Calculated properties

- diindium selenide [Cmcm], (001)-oriented surface, 12.0 Å thin film: DFT-r2SCAN density of states within about 0.2 eV of the Fermi level 0.195 states/eV per atom
- AlInSc [P-6m2], (11-20)-oriented surface, 9.3 Å thin film: DFT-r2SCAN (remark: doubtful) density of states within about 0.2 eV of the Fermi level 0.574 states/eV per atom
- MoNb2W2 [Fmm2], (010)-oriented surface, 9.0 Å thin film: DFT-HSE06 density of states within about 0.2 eV of the Fermi level 0.559 states/eV per atom
- NiPdSn4 [P4/mmm], (101)-oriented surface, 3.7 Å thin film: DFT-PBEsol (remark: doubtful) density of states within about 0.2 eV of the Fermi level 0.667 states/eV per atom
- elemental ruthenium [R-3m], (0001)-oriented surface, 4.3 Å thin film: rev-vdW-DF2 density of states within about 0.2 eV of the Fermi level 1.420 states/eV per atom
- FeGeY [I4/mmm], (100)-oriented surface, 6.0 Å thin film: DFT-r2SCAN density of states within about 0.2 eV of the Fermi level 0.718 states/eV per atom, spin polarisation near the Fermi level -26.71 %, largest spin moment on one atom 2.339 μB
- AsBiSr [Cmcm], (001)-oriented surface, 6.5 Å thin film: DFT-PBEsol (remark: doubtful) density of states within about 0.2 eV of the Fermi level 0.697 states/eV per atom
- Ag2CuSbTe4 [I-42m]: DFT-r2SCAN density of states within about 0.2 eV of the Fermi level 0.352 states/eV per atom